Computed values

Calculations on HfRh<sub>2</sub>Zn (Pmmm) with HSE06 yield a G<sub>Hill</sub> of 69.88 GPa, a Young's modulus E in the Hill approximation of 186.4 GPa and a Poisson's ratio from the Hill-averaged bulk and shear moduli of 0.334.